{"formula": "Li3AsO4", "sg": "Pmn21", "case": "+1% biaxial strain in the (001) plane", "xc": "DFT-PBE", "reciprocal of the direction-averaged inverse hole effective mass [m0]": 2.946, "E(ε) − E(0) [meV per atom]": 0.737, "mean in-plane stress (negative in compression) [GPa]": 1.365}